DFT results

Compound  Case  Theory  Remark  Result
an adlayer of dmap on Ni(111)  1.32 nm² cell, dmap: 1-dimethylamino-2-propoxide  rev-vdW-DF2  not checked against measurements; a forced packing, past saturation  E_form per adsorbate (average), coverage 4.5 nm⁻², gas-phase references CH4, H2O, NH3 and H2 4.42 eV
overlayer of CH on the Si-terminated hexagonal MoSi2(10-11) surface  1.07 nm² cell  r2SCAN+rVV10//rev-vdW-DF2  not checked against measurements  E_f per adsorbate at 0.9 nm⁻² (average, referenced to CH4(g) and H2(g)) 0.98 eV; E_f per adsorbate at 3.7 nm⁻² (average, referenced to CH4(g) and H2(g)) 1.06 eV; E_f per adsorbate at 5.6 nm⁻² (average, referenced to CH4(g) and H2(g)) 1.18 eV
dissociation of adsorbed RuOF into adsorbed RuF and O on Ru(0001)  -  r2SCAN+rVV10//rev-vdW-DF2  this method puts whole depositions too far uphill  surface reaction energy ΔE, each adsorbate in its own cell -0.90 eV
the gas-phase ion-pair formation e⁻ + GeF4(NCMe) → GeF3(NCMe)⁺ + F⁻ + e⁻  NCMe: acetonitrile  B2GP-PLYP-D3(BJ)//ωB97X-D3(BJ)  not checked against measurements  thermochemical threshold at 0 K 8.61 eV
MoOI2 adsorbed on the Si-terminated Mo5Si3(110) surface  -  RPBE//rev-vdW-DF2  the same calculation in rev-vdW-DF2 missed its lab check on binding energies  adsorption Gibbs free energy ΔG_ads(T, p) at T = 200 °C and p = 10 Pa, harmonic approximation -1.30 eV; adsorption Gibbs free energy ΔG_ads(T, p) at T = 300 °C and p = 10 Pa, harmonic approximation -0.97 eV; adsorption Gibbs free energy ΔG_ads(T, p) at T = 400 °C and p = 10 Pa, harmonic approximation -0.65 eV
aqueous reaction SiF2NH(SiH2NH)2 (ring cluster model of silicon nitride) + H3O⁺ with acid hydrolysis of the Si–N bond at SiF2-NH  3 further explicit waters, etchant at 1 mol/L, associative path  r2SCAN-D4/SMD//B3LYP-D4  this method missed its lab check; the change with temperature is unreliable; ωB97M-V's Si-N barriers are far below those from measured etch rates  log10 k (Eyring, per bond, k in s⁻¹, 80 °C, 1 M etchant) 1.7; log10 k (Eyring, per bond, k in s⁻¹, 160 °C, 1 M etchant) 2.0
an isolated pair of neutral O and Rh atoms  lowest electronic state found, relative to the separate atoms  scalar-relativistic r2SCAN  not checked against measurements  interaction potential at an internuclear distance of 0.15 Å 11751.6 eV; interaction potential at an internuclear distance of 0.2 Å 6862.6 eV; interaction potential at an internuclear distance of 0.25 Å 4275.5 eV; interaction potential at an internuclear distance of 0.3 Å 2783.3 eV; interaction potential at an internuclear distance of 0.35 Å 1892.7 eV; interaction potential at an internuclear distance of 0.4 Å 1339.7 eV
gas-phase abstraction from VOCl3 by SiH3 to form VOCl2 and SiH3Cl  -  PBE0-D3(BJ)//ωB97X-D3(BJ)  the same calculation in ωB97M-V missed its lab check on transition metals' reaction enthalpies  ΔH_rxn at 298 K -138.6 kJ/mol